Simulation summary

Formula  Space group  System  Functional  Remark  Substitution energy [eV]
La3AlO6  Cmc2_1  oxygen-site phosphorus (P_O) (site 3 of 4), 1 of 24 replaced  HSE06  -  6.54
Rb3FeO3  C2/m  oxygen-site nitrogen (N_O) (5-fold site), 1 of 12 replaced  AM05  doubtful: it includes the strain energy of another functional's geometry  3.14
ordered Si0.5Sn0.5  I-4  silicon-site cobalt (Co_Si) (next to 4 Si), 1 of 15 replaced  HSE06  doubtful: it includes the strain energy of another functional's geometry  1.73
SrLa2InN  P2/m  indium-site iron (Fe_In), 1 of 6 replaced  HSE06  -  4.41